Calculated properties

oxygen vacancy (V_O) in the vicinity of the GeO₂/Ge(001) interface (0.4 Å from interface 1 in a-GeO₂, coordinated by 2 Ge) was studied in DFT (r2SCAN) (remark: one site in one model; one charge is only metastable; the same calculation in HSE06 missed its lab check), where its transition level above valence band of Ge (+1/0) equals -0.63 eV, its transition level above valence band of Ge (0/-1) equals 0.64 eV, its transition level above valence band of Ge (0/-2) equals 0.50 eV and its transition level above valence band of Ge (-1/-2) equals 0.36 eV.
Within HISS, H interstitial near the Ge(001) interface with HfO₂ (0.4 Å into the Ge from interface 2, the lower (001) face of Ge against HfO2, bonded to 1 O at charge +1, bonded to 1 O at charge -1) (remark: one site in one model; one charge is only metastable; its rebonding leaves an atom further out short of a bond; its depth differs with its charge; the same calculation in HSE06 missed its lab check) is found to have a transition level above valence band of Ge (+1/0) of 3.13 eV.
Within hybrid DFT (HSE06), a substitutional Sb at the Ge dangling-bond position (2 Ge + 1 O back bonds) near Al₂O₃/Ge(001) (d = 0.8 Å into Ge, interface 1: upper Ge(001)/Al₂O₃) (remark: one site in one model; this method missed its lab check) is found to have a transition level above valence band of Ge (0/-1) of 0.58 eV.